DFT results

(0001) surface of β-Si3N4 with OH and NH coverages of 6.0 and 6.0 nm⁻², surface N atom (bonded to 2 H and 2 Si; donating 2 H bonds to O; 1.3 Å below the adsorbate-free surface's top heavy atom) beside intact adsorbed AlMe2Cl, coverage 0.67 per nm² / r2SCAN on r2SCAN+rVV10 geometries (remark: the surface is metastable, as it has a lower form; a bond of the surface opens) / ground-state Bader charge of N: -1.84 e / final-state Bader charge of N, including the core-hole charge: -1.54 e
wurtzite GaN (P63mc), Ca on Ga's site next to Sn on Ga's site, charge 0, atom: N with 2 Ga at 1.91 Å, 1 Sn at 2.00 Å and 1 Ca at 2.26 Å, 2.0 Å from the defect / r2SCAN meta-GGA / ground-state Bader charge of N: -1.64 e / Bader charge difference Δq of N (defective minus pristine crystal): -0.03 e